1. C-doped InAs (F-43m, 5.6×10²⁰ cm⁻³, 3.12% of As sites substituted), ordered doping with neutral centers, lattice parameters constrained to undoped r2SCAN+rVV10 values, excluding spin-orbit coupling: HSE06 on r²SCAN geometries (remark: not checked against measurements) impurity potential seen by holes 0.24 eV from E_V at a crystal momentum transfer of 0.52 Å⁻¹ (rms matrix element × V_cell) 47 eV Å³